DFT results

Q³ α-cristobalite SiO₂(101) surface (4.9 SiOH nm⁻²), band of the O-H stretch of hydrogen-bonded OH bonded to Hf and Si (one mode per cell) at the reacting site before the step O-HfBr3* + H2O → O-HfBr2(OH)* + HBr (earlier: HfBr4 binds at O-H and loses Br as HBr), 1.6 nm² surface cell by r²SCAN+rVV10 (remark: not checked against measurements) → integrated IR absorption intensity per cell, polarised along the surface normal 0.7 km/mol